Q: What does DFT-PBEsol give for Co2Ta (Fd-3m) (+1% biaxial strain in the (111) plane) (remark: doubtful)?
A: The strain along the (111) plane normal is -0.659 %.